Calculated properties

formula; space group; system; theory; remark; result
SbGaSe2Te; R3m; at 8 GPa; r2SCAN+D4; -; electronic density of states near the Fermi level (within about 0.2 eV) 0.240 states/eV per atom
Ti2CoPd2Si4; P-3m1, No. 164; uniaxial [11-20] strain of -0.8%; PBEsol; -; "electronic density of states near the Fermi level (within about 0.2 eV) 0.593 states/eV per atom; strain energy E_s 0.459 meV per atom; stress along the uniaxial loading direction (positive for tension) -1.071 GPa"
Al2W5; R-3m, No. 166; -; HISS; -; electronic density of states near the Fermi level (within about 0.2 eV) 0.432 states/eV per atom
Mg3LiCu2; P4/mmm, No. 123; -; OFR2; -; electronic density of states near the Fermi level (within about 0.2 eV) 0.338 states/eV per atom
Au5PbGe; P4/mmm, No. 123; -; HSE06; -; "electronic density of states near the Fermi level (within about 0.2 eV) 0.278 states/eV per atom; stiffness matrix element C11 102.4 GPa; stiffness matrix element C12 83.48 GPa; stiffness matrix element C13 90.10 GPa; stiffness matrix element C33 128.2 GPa; stiffness matrix element C44 -0.46 GPa"
ScIr2Ga4; R-3m, No. 166; -; LDA (VWN); -; electronic density of states near the Fermi level (within about 0.2 eV) 0.487 states/eV per atom
Cu3BiSe4; P-43m; on the lattice of Cu3BiS4; PBEsol+D3(BJ); -; electronic density of states near the Fermi level (within about 0.2 eV) 0.435 states/eV per atom
V5S4; I4/m; +2.4% biaxial strain in the (100) plane; PBEsol; -; "electronic density of states near the Fermi level (within about 0.2 eV) 0.649 states/eV per atom; strain energy E_s 10.64 meV per atom; direction-averaged in-plane stress σ_ip (positive for tension) 5.256 GPa"
Pd2NiIn4; R-3m; -; PBEsol; -; electronic density of states near the Fermi level (within about 0.2 eV) 0.494 states/eV per atom
TaCoNi2Al4; P4/mmm; -; HSE06; -; "electronic density of states near the Fermi level (within about 0.2 eV) 0.207 states/eV per atom; spin polarisation in the vicinity of the Fermi level -1.65 %; highest spin moment of any atom 1.776 μB"
V3B2; P4/mbm; +1.6% biaxial strain in the (001) plane, other dimensions held; SCAN; -; electronic density of states near the Fermi level (within about 0.2 eV) 0.378 states/eV per atom
CuMoF6; R-3, No. 148; -; AM05; -; "electronic density of states near the Fermi level (within about 0.2 eV) 0.766 states/eV per atom; spin polarisation in the vicinity of the Fermi level 100 %; highest spin moment of any atom 0.951 μB"
Nb4V2Mo3; P-3m1, No. 164; (0001) in-plane biaxial strain of -1%; PBEsol; -; "electronic density of states near the Fermi level (within about 0.2 eV) 0.997 states/eV per atom; direction-averaged in-plane stress σ_ip (positive for tension) -1.982 GPa"
Zr4GaSi; I422; at 6 GPa; optPBE-vdW; -; electronic density of states near the Fermi level (within about 0.2 eV) 0.739 states/eV per atom
In2CoNiSn2; R3m, No. 160; +1.6% biaxial strain in (11-20), no Poisson relaxation; r2SCAN-L; -; electronic density of states near the Fermi level (within about 0.2 eV) 0.605 states/eV per atom
Ti8Co; I4/mmm; at 12 GPa; PBEsol; -; electronic density of states near the Fermi level (within about 0.2 eV) 1.484 states/eV per atom
Na3ReH6; Fm-3m, No. 225; -; SCAN+rVV10; -; "electronic density of states near the Fermi level (within about 0.2 eV) 0.396 states/eV per atom; spin polarisation in the vicinity of the Fermi level -100 %; highest spin moment of any atom 1.874 μB"
ZrAl3-type Pd3In; -; uniaxial [001] strain of +0.5%; r2SCAN-L; doubtful: the average over energy may be far from the value at the Fermi level itself, and can even change the other way; electronic density of states near the Fermi level (within about 0.2 eV) 0.357 states/eV per atom
Ta4Mo3; I4/mmm; -; PBEsol; -; "electronic density of states near the Fermi level (within about 0.2 eV) 0.802 states/eV per atom; G_H 74.29 GPa; VRH Young's modulus 202.1 GPa; stiffness matrix element C11 381.5 GPa; stiffness matrix element C12 171.2 GPa; stiffness matrix element C13 169.6 GPa"
CaLu3Se4; Cmmm, No. 65; in the CaLa3Se4 lattice; HSE06; -; electronic density of states near the Fermi level (within about 0.2 eV) 0.464 states/eV per atom
Ni4Ag5Cu; P4/mmm, No. 123; -; PBEsol; -; "electronic density of states near the Fermi level (within about 0.2 eV) 1.056 states/eV per atom; spin polarisation in the vicinity of the Fermi level -43.98 %; G_H 51.30 GPa; VRH Young's modulus 138.8 GPa; stiffness matrix element C11 229.9 GPa; stiffness matrix element C12 101.1 GPa"
V5Se2S2; C2/m, No. 12; -; HSE12s; -; electronic density of states near the Fermi level (within about 0.2 eV) 0.385 states/eV per atom
HfZr4Zn5; P4/mmm, No. 123; uniaxial [100] strain of -0.8%; PBEsol; -; "electronic density of states near the Fermi level (within about 0.2 eV) 0.272 states/eV per atom; strain energy E_s 0.276 meV per atom; stress along the uniaxial loading direction (positive for tension) -0.617 GPa"
MoWSi2C4; P3m1, No. 156; -; PBEsol; -; electronic density of states near the Fermi level (within about 0.2 eV) 0.440 states/eV per atom
CrMnCo4Al2; R-3m, No. 166; -; PBEsol; -; "electronic density of states near the Fermi level (within about 0.2 eV) 0.786 states/eV per atom; spin polarisation in the vicinity of the Fermi level 98.30 %; highest spin moment of any atom 2.739 μB"
CdHgTe2; P4/mmm, No. 123; -; HSE06; -; "electronic density of states near the Fermi level (within about 0.2 eV) 0.360 states/eV per atom; mean Fermi velocity ⟨v_F⟩ 7.308 10⁵ m/s"
Ir3Pt4Cu; P4/mmm, No. 123; in the Co3Pt4Cu lattice; optB88-vdW; -; electronic density of states near the Fermi level (within about 0.2 eV) 1.224 states/eV per atom
Pt2Ni; P-3m1, No. 164; -; WC; -; "electronic density of states near the Fermi level (within about 0.2 eV) 1.521 states/eV per atom; mean Fermi velocity ⟨v_F⟩ 3.403 10⁵ m/s; spin polarisation in the vicinity of the Fermi level -48.47 %; highest spin moment of any atom 0.886 μB"
Mg2ScAl; I4/mmm; on the lattice of Mg2ScZn; r2SCAN; -; electronic density of states near the Fermi level (within about 0.2 eV) 0.521 states/eV per atom
Lu; P63/mmc; -1.5% uniaxial strain along [11-20]; HSE06; -; "electronic density of states near the Fermi level (within about 0.2 eV) 1.558 states/eV per atom; mean Fermi velocity ⟨v_F⟩ 3.161 10⁵ m/s; strain energy E_s 1.160 meV per atom; stress along the uniaxial loading direction (positive for tension) -0.923 GPa"
CrCo2PtN; P4/mmm, No. 123; -; HSE06; -; "electronic density of states near the Fermi level (within about 0.2 eV) 0.272 states/eV per atom; spin polarisation in the vicinity of the Fermi level -8.01 %; highest spin moment of any atom 2.742 μB"
KPbTa2O6; Fm-3m; -; LDA; -; electronic density of states near the Fermi level (within about 0.2 eV) 0.238 states/eV per atom